Computed values

According to HSE06 on r2SCAN geometries, a Ga atom (with a share of the trapped electrons; neighbours O at 1.81, 1.88 and 1.89 Å; nearest metal Zn at 2.70 Å; 3.35 Å from the defect) at interstitial H (charge -1; as a hydroxyl; nearest metals Zn at 2.2 Å, Zn at 2.4 Å, Zn at 2.5 Å, In at 3.0 Å and In at 3.1 Å) in a-InGaZnO (In:Ga:Zn = 3:2:1) (remark: such values missed their lab check; a learned potential made the glass; the structure isn't a minimum in HSE06; it may ionize in a larger cell; metals trap two of the electrons, and in HSE06 such forms are almost never as stable as charge +1) has a ⁷¹Ga quadrupole coupling C_Q (eQV_zz/h) of 17.6 MHz and a quadrupole asymmetry parameter η of 0.25.
At the rev-vdW-DF2 level, pyridine adsorbed on bare Cu(110) (coverage 0.93 per nm², intact) (remark: the same calculation in r2SCAN+rVV10 missed its lab check) shows an E_slab+ads − E_slab − E_ads,free of -1.00 eV.
At the r2SCAN+rVV10 level, polar orthorhombic (Pca21) ZrO₂ with Eu on 12.5% of the cation sites and compensating vacancies on 3.12% of the O sites (at zero stress, single quasirandom Zr₂₈Eu₄O₆₂ supercell without domain walls, tensor axes: 1 long axis, 3 along P (P = 0 in fluorite)) (remark: not checked against measurements; a more distorted form of the stress-free polar phase is lower) shows a C11 of 329 GPa, a C22 of 359 GPa, a C33 of 373 GPa, a C23 of 135 GPa, a C13 of 121 GPa and a C12 of 141 GPa.
According to r2SCAN+rVV10, a shorted capacitor of wurtzite Al0.67Sc0.33N (0001) between Ti-ended TiN(111) electrodes (8 cation planes thick, ordered alloy with zigzag chains of the rarer cation, rock-salt TiN strained to fit the film, single domain, with Y in place of all the outermost cations at its top interface, polarized away from the top interface, planes counted from the interface that the polarization points away from) (remark: not checked against measurements; the electrode is strained by up to 5.6%) has an out-of-plane polar shift between the cation and anion sublattices at cation layer 1 of 1.31 Å, an out-of-plane polar shift between the cation and anion sublattices at cation layer 2 of 0.71 Å, an out-of-plane polar shift between the cation and anion sublattices at cation layer 3 of 0.57 Å, an out-of-plane polar shift between the cation and anion sublattices at cation layer 4 of 0.56 Å, an out-of-plane polar shift between the cation and anion sublattices at cation layer 5 of 0.57 Å and an out-of-plane polar shift between the cation and anion sublattices at cation layer 6 of 0.57 Å.
According to PBEsol on r2SCAN geometries, Pt on Ti's site in Ti2CN (I41/amd) (an ordered alloy) (remark: not checked against measurements) has a heat of solution of platinum (references: bulk Pt and bulk Ti) of 6.47 eV.
According to RPBE//rev-vdW-DF2, the elementary step NH₃* → NH₂* + H* on Mo(321) precovered with 2.4 cyclopentadienyl groups per nm² (lateral cell area: 1.67 nm²) (remark: the layer has a lower arrangement that the search missed; the clean surface's cell may differ in width) has an ETS(covered) − ETS(clean), both relative to the gas phase of 0.76 eV.
According to PBEsol on r2SCAN geometries, a Bi-on-Mo substitution (BiMo) in MoP (P6̄m2) (rich limits from the elemental reference phases or the onset of spontaneous vacancy formation, neglecting secondary compound phases) (remark: not checked against measurements) has a solution energy of Bi under Mo-rich conditions, relative to bulk Bi of 5.98 eV and a solution energy of Bi under P-rich conditions, relative to bulk Bi of 4.46 eV.
According to r2SCAN+rVV10, the short-circuited Mo(110)/Pca2_1-Hf₀.₅Zr₀.₅O₂(001)/Mo(110) heterostructure (8 cation planes thick, ordered alloy, bcc Mo strained to fit the film, abrupt single-domain model, polarization counted from cubic fluorite, with W in place of the metal of the electrode's first plane at its top interface, polarized toward the top interface, planes counted from the interface that the polarization points away from) (remark: not checked against measurements) has an out-of-plane polar shift between the cation and anion sublattices at cation layer 2 of 0.29 Å, an out-of-plane polar shift between the cation and anion sublattices at cation layer 3 of 0.30 Å, an out-of-plane polar shift between the cation and anion sublattices at cation layer 4 of 0.30 Å, an out-of-plane polar shift between the cation and anion sublattices at cation layer 5 of 0.31 Å, an out-of-plane polar shift between the cation and anion sublattices at cation layer 6 of 0.31 Å and an out-of-plane polar shift between the cation and anion sublattices at cation layer 7 of 0.31 Å.
According to HSE06-D3(BJ)//r2SCAN+rVV10 with a CCSD(T) cluster correction, the etch step (*Si)3Si• + PF5(g) → (*Si)3SiF + PF4(g) (the dangling bond taking F from PF5) on Si(111), with one F on each top Si atom (1.15 nm² cell) (remark: this method missed its lab check on barriers; semilocal DFT tends to lower or remove radicals' barriers) has an intrinsic activation energy (relative to the adsorbed reactant) of 1.28 eV, a reverse barrier height referenced to the adsorbed products of 1.19 eV and a largest cumulative energy rise from any state to a later one on the reaction and desorption pathway of 1.28 eV.
At the rev-vdW-DF2 level, an ordered monolayer of the phosphonic acid C2H7O3P (R-PO(OH)2 → RPO3H* + H*, R = ethyl, H* on a surface anion) on bare rutile TiO₂(110) (surface density 5.23 molecules per nm², 2 in each cell) (remark: not checked against measurements; sensitive to the slab's thickness; not every molecule is bonded to the surface; a proton has passed between the heads, so the equation gives their average form) shows an average reaction energy per adsorbate (uncoated surface and gas as reference, negative = favourable) of -1.97 eV and a monolayer formation energy per unit area from the uncoated surface and the gas (negative if favourable) of -10.3 eV/nm².
At the r2SCAN ΔSCF on r2SCAN+rVV10 geometries level, a Cl atom (bonded to Ta; Cl-Ta 2.28 Å; one of 2 alike) of intact adsorbed TaCl5 on Ir(111), with a quarter layer of O in fcc hollows (2×2) (coverage 0.98 per nm²) (remark: not checked against measurements; at best metastable, as a reacted form is lower; a bond of the surface opens) shows a ΔEB(Cl 2p3/2) + Φ(adsorbate-free surface), relative to the average over 5 Cl bonded to Ta in gaseous TaCl₅ of -2.08 eV, an initial-state part of the Cl 2p3/2 shift (relative to Cl bonded to Ta in gaseous TaCl5, a mean over 5 such atoms, after adding the adsorbate-free surface's work function) of -0.52 eV and a final-state (screening) part of the Cl 2p3/2 shift (relative to Cl bonded to Ta in gaseous TaCl5, a mean over 5 such atoms, after adding the adsorbate-free surface's work function) of -1.56 eV.
According to ωB97M-V/SMD//B3LYP-D4, the aqueous cleavage of the Si-Si bond of SiF2-Si on an edge of a ten-atom cage cut from silicon and capped with H, as on a (100) face (a cluster model of silicon) by acid hydrolysis with H3O⁺ (3 further explicit waters, etchant at 1 mol/L, a second alternative to the lowest path found, direct path with no adduct) (remark: this method missed its lab check; probably too high, as the hydronium must stay beside the bond) has a Gibbs free energy barrier at 25 °C (largest rise from the reactants or any preceding minimum) of 135.3 kJ/mol.
According to rev-vdW-DF2, O in a subsurface interstitial site of stepped Rh(211) (oxygen overlayer of 9.9 atoms/nm² (7 per cell), most loosely bound atom at its most stable interstitial site 2.15–4.3 Å deep, others left adsorbed) has a maximum host-atom displacement induced by all O atoms in the cell of 0.39 Å and a lattice distortion energy of the host per cell, induced by all O atoms together of 2.88 eV.
At the HSE06 on r2SCAN geometries level, an O atom (bonded to 2 In and 1 Ga; to 1 In and 2 Ga without the defect; 2.44 Å from the defect) at interstitial H (charge +1; as a hydroxyl; nearest metals Zn at 2.3 Å, Zn at 2.5 Å, In at 2.6 Å, In at 2.8 Å and In at 2.8 Å) in a-InGaZnO (In:Ga:Zn = 3:1:1) (remark: such values missed their lab check; a learned potential made the glass; includes a lasting rearrangement of the glass) shows a C_Q (e²qQ/h) of ¹⁷O of 5.87 MHz.
At the harmonic transition-state theory on optB88-vdW//rev-vdW-DF2 level, the dissociation of adsorbed SiH₃Cl into adsorbed SiH₂Cl and H on the Cl-covered, Si-terminated NbSi₂(101̄2) surface (9.1 Cl nm⁻²) (lateral cell area: 1.53 nm²) (remark: the same calculation in rev-vdW-DF2 missed its lab check on clean surfaces' barriers; the layer has a lower arrangement that the search missed; the surface itself rearranges; counts from the reactant's rearranged layer; the top may be too high, as its layer is in a higher form than the reactant's; the search may have missed a lower arrangement of the layer; may include a further rebuilding of the surface; the barrier may be far too high, as the top wasn't joined to the reactant; no saddle, as the path falls straight to the products) shows a log10 of the unblocked reaction probability per gas-surface encounter at 300 °C (no blocking by the layer) of -8.2.
According to ωB97M-V/SMD//B3LYP-D4 with no outer waters, [Cu(C₈H₄O₄)(H₂O)₅](aq) (octahedral, doublet, ligand bound by 1 carboxyl O; ligand, in any protonation state: phthalate) has an intrinsic atomic orbital partial charge on copper of 1.44 e, an intrinsic atomic orbital charge on the phthalate ligand of -1.57 e, a mean IAO charge of the aqua ligands of 0.03 e, a most positive IAO partial charge among the hydrogen atoms of 0.439 e and a spin population ρs(Cu) of 0.79.
According to r2SCAN + transition-state theory with a kT/h prefactor, a Si dangling bond (backed by three Si) near the interface of HfO2 on Si(001) (0.6 Å into the Si from interface 1, the upper (001) face of Si against HfO2, total charge 0, reaction: Si-H + H2O → Si-OH + H2) (remark: one path at one site in one model; not checked against measurements) has a base-10 logarithm of the zero-point-corrected forward rate in s⁻¹ at 125 °C of -7.6, a base-10 logarithm of the zero-point-corrected forward rate in s⁻¹ at 400 °C of 1.0, a log10 k_−1 (k_−1 in s⁻¹, reverse step, ZPE-corrected) at 125 °C of -7.0 and a log10 k_−1 (k_−1 in s⁻¹, reverse step, ZPE-corrected) at 400 °C of 1.4.
According to RPBE//rev-vdW-DF2, the reaction SiH3CH3* → SiH2CH3* + H* on Si-terminated Mo3Si(110) precovered with 17.0 O per nm² (1.35 nm² cell) (remark: the surface itself rearranges; the layer rearranges into a lower form than its reference; it may split as it lands; the layer has a lower arrangement that the search missed; counts from the reactant's rearranged layer; the top may be too high, as its layer is in a higher form than the reactant's; the search may have missed a lower arrangement of the layer; may include a further rebuilding of the surface) has a forward activation barrier from the adsorbed reactant of 1.55 eV.
According to r2SCAN molecular dynamics, a recoiling W atom in WSe2 (2H polytype, bonded to 6 Se, 150-atom cell at 0 K, at r2SCAN+rVV10's lattice, kicked about 3° off [0001], 48° from pointing at a bonded neighbour, on a line that passes 0.2 Å from the Se atom 4.9 Å ahead, one trajectory after a recoil of 17.2 eV) has a ΔE_pot at 10.65 fs (relative to the pristine crystal) of 2.44 eV, a ΔE_pot at 13.51 fs (relative to the pristine crystal) of 3.66 eV, a ΔE_pot at 19.72 fs (relative to the pristine crystal) of 6.12 eV, a ΔE_pot at 31.16 fs (relative to the pristine crystal) of 7.63 eV, a ΔE_pot at 45.78 fs (relative to the pristine crystal) of 8.14 eV and a ΔE_pot at 67.23 fs (relative to the pristine crystal) of 12.37 eV.
At the dielectric-dependent range-separated hybrid r2SCAN level, Cr_Mo–H_ad complex in free-standing monolayer 2H-MoSe₂ (remark: the defect holds the carrier little better than the perfect sheet does; the same atoms are lower as another defect; such values missed their lab check) shows an E(-1/-2) - E_VBM of 2.58 eV, an E_CBM - E(-1/-2) of -0.14 eV and a (-1/-2) charge transition level relative to the vacuum level of -3.41 eV.
At the r2SCAN with HSE06 band edges level, Pt on Zn's site in MgZnO2 (Pmc21) (an ordered alloy) shows a zero-phonon line for hole capture in charge state 0 of 2.37 eV, a dFC (hole capture, initial charge state 0) of 1.22 eV and a classical hole capture barrier (q = 0) of 0.27 eV.
At the LAK on r2SCAN geometries level, an O atom (neighbours Ga at 1.82 Å (which has 4 O), Ga at 1.94 Å (4 O), Zn at 2.02 Å (5 O); 3.71 Å from the defect) at interstitial H (charge -1; as H on metal; nearest metals Zn at 1.6 Å, Ga at 1.8 Å, Ga at 2.9 Å, Zn at 3.1 Å and Zn at 3.2 Å) in amorphous oxide of Ga and Zn in the atomic ratio 2:1 (remark: such values missed their lab check; a learned potential made the glass; usually not the lowest form at this charge) shows a C_Q (e²qQ/h) of ¹⁷O of 4.87 MHz and a quadrupole asymmetry parameter η of 0.86.
According to RPBE at r2SCAN's lattice, Si on Hf's site next to a vacancy of O in HfO2 (Pca21) (charge +1, at a 4-fold site of O, C1 symmetry) has an average distance between the defect Si atom and 3 neighboring O atoms of 1.785 Å.
According to r2SCAN ΔSCF on r2SCAN+rVV10 geometries, a surface Al atom (bonded to 6 Ru and 3 Al, and to Co of the adsorbate; level with the adsorbate-free surface's top heavy atom; one of 2 alike) beside intact adsorbed CoCp2 on clean (110) surface of RuAl (adsorbate coverage of 1.00 per nm²) (remark: its lab check passed, but had no case like this; partly dissociated, with a bond stretched by over 18%; may be in another magnetic state; at best metastable, as a reacted form is lower) has an Al 2p3/2 core-level shift with respect to the substrate line of 0.02 eV, an initial-state Al 2p3/2 chemical shift referenced to the substrate signal of 0.18 eV and a core-hole screening contribution to the Al 2p3/2 BE shift relative to the substrate signal of -0.16 eV.
According to rev-vdW-DF2, NiCl₂* on Si-terminated NiSi₂(111) precovered with 15.6 Si*/nm² (lateral cell area: 1.15 nm²) (remark: an adsorbed state may be short-lived; it may split as it lands) has a shortest Ni-Si distance (adsorbate Ni, surface Si) of 2.13 Å, a shortest Cl-Si distance (adsorbate Cl, surface Si) of 2.23 Å and an intra-adsorbate Ni–Cl bond length of 2.41 Å.
At the r2SCAN+rVV10 level, a top Hf atom (originally bonded to 6 F) carrying 2 Me2amd (the surface has 2 F fewer; Me2amd = N,N'-dimethylacetamidinate) on HfF4(-111) (1.78 nm² cell) shows a Bader charge of the Hf atom of 2.72 e, a total Bader charge of the ligands of -0.99 e, an outward movement of the Hf atom of 0.14 Å, a minimum Hf-surface bond length of 2.17 Å and a CN of Hf to the surface (remaining bonds, excluding ligands) of 4.
According to harmonic transition-state theory on r2SCAN+rVV10//rev-vdW-DF2, the reaction RhCl3* → RhCl2* + Cl* on Al/Rh-terminated RhAl(110) precovered with 11.9 H per nm² (1.01 nm² cell) (remark: the same calculation in rev-vdW-DF2 missed its lab check on clean surfaces' barriers; it may split as it lands; may be too fast, as any rise to the separated fragments isn't counted) has a 200 °C forward rate constant, log10(k/s⁻¹) of 7.6, a 300 °C forward rate constant, log10(k/s⁻¹) of 8.6 and a 400 °C forward rate constant, log10(k/s⁻¹) of 9.2.
At the HSE level, H interstitial near the HfSiO₄–Si(001) interface (0.1 Å into the amorphous HfSiO4 from interface 2, the lower (001) face of Si against HfSiO4, bonded to 2 Si at charge +1, bonded to 1 Si at charge -1) (remark: one site in one model; this method missed its lab check; includes rebonding) shows a ΔQ between the relaxed geometries of charge states +1 and -1 of 7.0 amu^½ Å.
At the DD-PBE0 on r2SCAN geometries level, an Zn atom inserted into amorphous Si₂N₂O (total charge +2, EF halfway between the band edges, sample mean over cells with the metal at each cell's lowest-energy site) (remark: not checked against measurements; a learned potential made the glass; the guest binds to a flaw of the glass in some cells) shows a solution energy relative to a free Zn atom of 0.69 eV.
According to r2SCAN+rVV10, one Mn atom on a free-standing 1H-MoSe₂ monolayer with an Se tetravacancy, two adjacent sites vacant in both the top and bottom faces (adsorption minimum, periodically repeated 77-atom sheet) has an energy of the highest occupied state referenced to the atom-side vacuum level of -5.21 eV and a bottom empty electronic level, measured from the vacuum level on the side where the atom sits of -4.80 eV.
At the r2SCAN on HSE06 geometries level, a Ta–La defect pair (TaZr–LaZr) in monoclinic O₂Zr (P2₁/c) (charge -1, spin 1/2, about C1 symmetry, nucleus: Ta with 7 O at 1.99 to 2.25 Å, part of the defect and with the most spin) (remark: transition-metal guests' couplings missed their lab check; the orbital term is left out, and may be large; the isotropic part lacks core polarization; in a test radical the isotropic part was over 25% off the all-electron value) shows a dipolar hyperfine coupling constant of ¹⁸¹Ta (T in A∥ = a_iso + 2T) of -51.6 MHz.
At the TASK level, a complex of one oxygen vacancy and 2 hydrogen atoms near the interface of orthorhombic-phase Hf₀.₅Zr₀.₅O₂(100) on amorphous SiO₂ (5.9 Å beyond interface 1, inside orthorhombic Hf₀.₅Zr₀.₅O₂) (remark: one site in one model; a broken-symmetry spin state; the same calculation in HSE06 missed its lab check) shows a position of the -1/-2 level above the valence-band top of orthorhombic Hf₀.₅Zr₀.₅O₂ of 5.01 eV and a position of the -2/-3 level above the valence-band top of orthorhombic Hf₀.₅Zr₀.₅O₂ of 4.95 eV.